First-principles data

monoclinic HfO2 (space group P21/c), Al on Hf's site next to Si on Hf's site
functional: PBE0
remark: the host may rearrange around Al_Hf–Si_Hf(+2); the host may rearrange around Al_Hf(+1)
binding energy (energy cost of separating the pair) for Al_{Hf}[+1] + Si_{Hf}[+1] -> (Al_{Hf}-Si_{Hf})[+2]: 0.71 eV